Simulation summary

GGA-PBEsol predicts that a (010) film of Ni5Si (about 11 Å thick, with Pt for the outermost Ni) has a DOS near EF (about ±0.2 eV) of 1.130 states/eV per atom, a near-EF spin polarization of -21.37 % and a highest spin magnetic moment among all atomic sites of 0.197 μB.
GGA-PBEsol predicts that the Zn3Au2(11-20) surface [P-3m1, no. 164] (8.6 Å film) (remark: doubtful) has a DOS near EF (about ±0.2 eV) of 0.319 states/eV per atom.
optB88-vdW predicts that the TaTiC(11-20) surface [P3m1, no. 156] (4.6 Å film) has a DOS near EF (about ±0.2 eV) of 0.785 states/eV per atom.
HSE gives the SnGe3(11-20) surface [R-3, no. 148] (10.3 Å film) a DOS near EF (about ±0.2 eV) of 0.242 states/eV per atom.